Compound, Case, Theory, Remark, "Initial-state O 1s core-electron binding energy (CEBE) relative to the mean of all O atoms, averaged across the 3 with bonds to 2 Ga and 1 Zn [eV]", "Initial-state O 1s core-electron binding energy (CEBE) relative to the mean of all O atoms, averaged across the 9 with bonds to 1 Ga and 3 Zn [eV]", "Initial-state O 1s core-electron binding energy (CEBE) relative to the mean of all O atoms, averaged across the 4 with bonds to 2 In and 1 Ga [eV]", "Mean O 1s core-level binding-energy shift for the 8 sites with 2 In, 1 Ga and 1 Zn nearest neighbors (initial state, relative to the mean of all O sites) [eV]", "Initial-state O 1s core-electron binding energy (CEBE) relative to the mean of all O atoms, averaged across the 3 with bonds to 2 In and 1 Zn [eV]", "Initial-state O 1s core-electron binding energy (CEBE) relative to the mean of all O atoms, averaged across the 12 with bonds to 2 In and 2 Zn [eV]"
"amorphous multicomponent oxide with In, Ga and Zn cations in a mole ratio of 2:1:3", "90 O atoms, quenched structure 5, no defects", r²SCAN, not checked against measurements; a learned potential made the glass, 0.07, 0.29, -0.21, 0.31, -0.28, -0.09